Calculated properties

Task: estimate the PBE+SOC result for MgHgTe10 (C2/m) (at p = 4 GPa).
Answer: density of states within about 0.4 eV of the Fermi energy 0.384 states/eV per atom

Task: estimate the rev-vdW-DF2 result for NbW3Se8 (Pmm2) (ε_[100] = +2.4%, uniaxial).
Answer: density of states within about 0.4 eV of the Fermi energy 0.258 states/eV per atom

Task: estimate the PBE result for Ni4B3 (C2/c) (biaxially strained by -3% in the (100) plane).
Answer: density of states within about 0.4 eV of the Fermi energy 0.445 states/eV per atom, energy relative to the unstrained structure 18.47 meV atom⁻¹ and mean in-plane stress (negative in compression) -12.31 GPa

Task: estimate the PW91 result for Ta3Co8Al (R3m) (at p = 10 GPa).
Answer: density of states within about 0.4 eV of the Fermi energy 1.296 states/eV per atom

Task: estimate the optB88-vdW result for LaIr3 (R-3m) (biaxially strained by -1.6% in the (0001) plane) (remark: doubtful: the average over energy may be far from the value at the Fermi level itself, and can even change the other way).
Answer: density of states within about 0.4 eV of the Fermi energy 0.848 states/eV per atom

Q: What does LDA give for rock-salt aluminium arsenide?
A: The density of states within about 0.4 eV of the Fermi energy is 0.381 states/eV per atom.

Task: estimate the r²SCAN result for SrBiNO2 (I4/mcm) (remark: doubtful).
Answer: density of states within about 0.4 eV of the Fermi energy 0.302 states/eV per atom

Task: estimate the PBE result for Fe5CuSe6 (R-3).
Answer: density of states within about 0.4 eV of the Fermi energy 0.955 states/eV per atom, spin polarisation near the Fermi level -34.94 % and highest spin magnetic moment among all atomic sites 2.604 μ_B